* Si(100)-(2×1):Cl with one Cl per dimer atom versus amorphous SiO₂ with 4.1 OH nm⁻², initial uptake of Mo(CO)6 with no inhibitor, precursor partial pressure 10 Pa: transition-state theory on HSE06-D3(BJ)//r2SCAN+rVV10 (no better than guessing on published processes) (remark: r2SCAN+rVV10 missed its lab check on sticking probabilities; first steps on ideal surfaces, not a film's selectivity; one patch of a glass that a learned potential made; the slab has a lower form; this approach missed its lab check on selectivity) log₁₀[r_uptake(Cl-terminated Si)/r_uptake(SiO₂)] at 150 °C -8.9, log₁₀[r_uptake(Cl-terminated Si)/r_uptake(SiO₂)] at 250 °C -6.9, log₁₀[r_uptake(Cl-terminated Si)/r_uptake(SiO₂)] at 350 °C -5.6